Simulation summary

| formula | space group | functional | unit cell dimension a [angstrom] | b lattice parameter [angstrom] | lattice parameter c [angstrom] | ρ [g/cc] | mean nearest-neighbor separation [angstrom] | β (conventional cell) [°] |
|---|---|---|---|---|---|---|---|---|
| Cu<sub>5</sub>In<sub>3</sub>O<sub>4</sub> | C2 | DFT (r2SCAN) | 6.125 | 7.358 | 8.876 | 6.071 | 1.949 | 96.67 |